DFT results

hydroxylated α-cristobalite SiO₂(101) (single silanols, 4.9 OH/nm²), Zr atom (in C6H20HfN3O3Zr; bonded to 3 O, and to 2 O of the surface) of the adsorbed product of the step Zr-O-H* + Hf(NMe2)4 → Zr-O-Hf(NMe2)3* + HNMe2 (earlier: ZrCl4 binds at O-H and loses Cl as HCl, then H2O replaces the grafted group's Cl with OH, releasing HCl (three times)), coverage 0.61 × 10¹⁴ cm⁻² by r2SCAN on r2SCAN+rVV10 geometries (remark: the product may have lower forms; less sure, as electrons probably drifted into a level that the hole pulls down) -> net Bader charge of the core-ionized zirconium atom, core-hole charge included 2.67 e, core-hole-induced increase in the adsorbate's Bader electron count (overestimates CT) 0.30
low-density non-crystalline InGaZnO₄ (mass density 5.24 g/cm³), O atom (bonded to 1 Ga and 2 Zn at 1.79 to 1.96 Å), undefected host, quenched structure no. 1 by LAK on r2SCAN geometries (remark: such values missed their lab check; a learned potential made the glass; the sign means little, as η is near 1) -> C_Q(¹⁷O) 4.42 MHz
Ru(0001), with a quarter layer of O in hcp hollows (2×2), C atom (in C8H10O2Ru; bonded to 2 H, C and Ru; one of 2 alike) of the adsorbed product of the step Ru(dmbd)(CO)3 → Ru(dmbd)(CO)2* + CO* (dmbd = 2,3-dimethylbutadiene), coverage 0.99 per nm² by r2SCAN ΔSCF on r2SCAN+rVV10 geometries (remark: not checked against measurements; the product may have lower forms) -> core-level C 1s binding-energy shift (relative to C bonded to 2 H, C and Ru in gaseous Ru(dmbd)(CO)3, after adding the adsorbate-free surface's work function) -1.16 eV, initial-state part of the C 1s shift (relative to C bonded to 2 H, C and Ru in gaseous Ru(dmbd)(CO)3, after adding the adsorbate-free surface's work function) 0.86 eV, final-state (screening) part of the C 1s shift (relative to C bonded to 2 H, C and Ru in gaseous Ru(dmbd)(CO)3, after adding the adsorbate-free surface's work function) -2.02 eV
a-Al₂O₃ with a surface OH coverage of 7.2 per nm², full inhibitor layer of butanal (bound by butanal → C4H8O*), 1.11 nm² periodic slab, molecular surface concentration 4.5 nm⁻² by optB88-vdW//r2SCAN+rVV10 (remark: r2SCAN+rVV10 missed its lab check on layers' densities and losses; one patch of a glass that a learned potential made; the slab has a lower form; this layer may not form) -> mean ΔE_rxn per molecule -0.84 eV, reaction energy for re-adsorption of the most weakly bound molecule -1.15 eV
monoclinic HfO2 [P21/c], N on O's site, charge +2, spin 1/2, on the O site with 3 Hf at a mean 2.08 Å, about C1 symmetry, nucleus: N with 1 O at 1.39 Å and 2 Hf at 2.14 to 2.24 Å, part of the defect and with the most spin by r2SCAN on HSE06 geometries (remark: in a test radical the isotropic part was over 25% off the all-electron value) -> ¹⁴N Fermi contact hyperfine constant 59.0 MHz, ¹⁴N anisotropic hyperfine constant b (A∥ = a + 2b) 40.6 MHz
reaction MoH2Cp2* + O* → MoH2(cyclo[CCHCHCHCH])(Cp)* + OH* on Mo(111) by optB88-vdW//rev-vdW-DF2 (remark: this method puts whole depositions too far uphill) -> reaction energy relative to isolated adsorbed species, without coadsorbate interactions -1.25 eV
reaction Ni(iPr-dad)2(g) + 6 SiH2Cl2(g) → NiSi2(s) + iPr-dad(g) + 4 SiHCl3(g) + CH3CHCH2(g) + CH2CCH2(g) + 2 HCN(g) + 6 H2(g), iPr-dad: 1,4-diisopropyl-1,4-diazabutadiene by rev-vdW-DF2 (remark: this method missed its lab check, putting depositions too far uphill) -> ZPE-uncorrected reaction energy (electronic energies only) 4.93 eV, ΔrG at 200 °C, pi = 1 bar for every gas -1.45 eV, ΔrG at 300 °C, pi = 1 bar for every gas -2.57 eV, ΔrG at 400 °C, pi = 1 bar for every gas -3.71 eV
argon–titanium neutral-atom pair in isolation, lowest-energy electronic state found by scalar-relativistic r2SCAN -> energy of the highest occupied orbital at an internuclear distance of 1.8 Å -2.51 eV, energy of the highest occupied orbital at an internuclear distance of 2 Å -2.46 eV, energy of the highest occupied orbital at an internuclear distance of 2.2 Å -2.49 eV, energy of the highest occupied orbital at an internuclear distance of 2.4 Å -2.55 eV, energy of the highest occupied orbital at an internuclear distance of 2.6 Å -2.62 eV, energy of the highest occupied orbital at an internuclear distance of 2.8 Å -2.67 eV
reaction CCCC* → 2 C2* on Si-terminated C54-TiSi2(111) by harmonic transition-state theory on RPBE//rev-vdW-DF2 (remark: the surface itself rearranges) -> log10 of the forward rate coefficient in s⁻¹ at 200 °C 1.4, log10 of the forward rate coefficient in s⁻¹ at 300 °C 3.5, log10 of the forward rate coefficient in s⁻¹ at 400 °C 5.0, log10 of the reverse rate coefficient in s⁻¹ per surface site at 300 °C, for unit coverages of the reacting species 4.8
diamond cubic Si, Feᵢ–Hᵢ center, N↑ − N↓ equivalent to 2 μB at q = +1 and 3 μB at q = 0, higher-lying local minimum at q = +1 by DFT-r2SCAN (remark: the spin is unsure; such energies were too low in their lab check) -> vertical emission energy for radiative electron capture at charge state +1 0.65 eV, vertical photoionisation energy for hole release from charge state +1 0.13 eV
gas-phase dissociative electron attachment e⁻ + TeMe(CF3) → TeMe + CF3⁻ by CCSD(T)//ωB97X-D3(BJ) (remark: not checked against measurements) -> thermochemical threshold at 0 K 0.47 eV
Al₃Sc [#221], randomly located carbon interstitial defects (C_i), defect-to-lattice-site ratio 12.0:100 by DFT-PBEsol -> density 3.07 g/cm³, ΔV/V0 vs. the defect-free crystal with equal site count (uncertainty ≥ 0.5 percentage points) 5.0 %